- silicon at the Σ11 [1-10](332) symmetrical tilt grain boundary in body-centered cubic molybdenum, substitutional (Mo replaced), solute loading 4.3 atoms per nm²: r²SCAN (remark: the solute changed the boundary's structure) nearest-neighbour Si–Mo spacing (minimum) 2.48 angstrom, Bader charge on the silicon solute -0.58 e, segregation-induced normal expansion of the grain boundary, relative to the undecorated boundary -0.19 angstrom